Calculations on ZnAl2P2I2 (space group C2) (C2 chemical order, 50% hetero-pairs) with PBE yield an a-axis length of 8.029 Å, a unit cell dimension b of 11.60 Å, a c-axis lattice parameter of 5.803 Å, a theoretical density of 3.620 g/cm3 and an average nearest-neighbour interatomic distance of 2.439 Å.
With GFN1-xTB (tight binding), we obtain for GeSi2N4 (space group R3m) (+2.4% uniaxial strain along [1-100]) a cell volume per atom of 9.6 Å^3/atom.
Calculations on Ag2Sn2C3 (space group R3m) with PBE+D2 (remark: doubtful: it includes the strain energy of another functional's geometry) yield an enthalpy of formation of 1.07 eV atom⁻¹.
Calculations on ordered W0.5Mo0.5Se2 (space group P21/m) with PBE+D3(BJ) yield an enthalpy of formation of -0.50 eV atom⁻¹.
With PET-OMat-S (machine-learned potential), we obtain for Y3Sc2GaN6 (space group P3m1) a C44 of 77.83 GPa, a Voigt-Reuss-Hill Poisson ratio ν_VRH of 0.293, a longitudinal acoustic velocity (polycrystalline average) of 7.085 km/s, an aggregate shear-wave velocity V_S of 3.832 km/s and a Debye temperature from elastic constants of 544.2 K.
With LDA, we obtain for Cd2ZnTe3 (space group I-4m2) (remark: without LO-TO splitting) a highest-frequency Γ mode without LO–TO splitting of 188 1/cm.
Calculations on Sc2BiAlO6 (space group P-6m2) with PBEsol yield a hole effective mass (harmonic mean over directions) of 0.905 mₑ.
Calculations on cubic rubidium manganese fluoride (same cell size and shape as KMnF3) with PBEsol yield an average nearest-neighbour interatomic distance of 2.253 Å and an average of the 12 shortest interatomic distances from the Rb site of 2.942 Å.